First-principles data

formula  space group  theory  calculated band gap [eV]  expt.
Cs2LiAlP2  P-4m2  HSE  1.5  -
CuAlS2  Pmc21  HSE  2.9  CuAlS2 (chalcopyrite, I-42d): band gap 3.49 eV
TaSbO4  C2/c  HSE  3.4  TaSbO4 (phase not stated): band gap 3.7 eV (powder)
Ra2LaBiO6  R-3  HSE  3.6  -